Simulation summary

According to r2SCAN meta-GGA, rhombohedral Ru<sub>3</sub>SrBa<sub>2</sub>O<sub>9</sub> (space group R-3m) has an energy of formation of -2.04 eV per atom.